monoclinic HfO2, Mo interstitial (Mo_i), total spin moment of 0 μB in the 0 charge state and 1 μB in the -1 charge state, with a metastable structure in the 0 charge state by HSE06 (remark: a lower electronic state was found; the host also self-traps holes; such energies were too low in their lab check) => vertical emission energy if radiative (hole capture at charge -1) 3.78 eV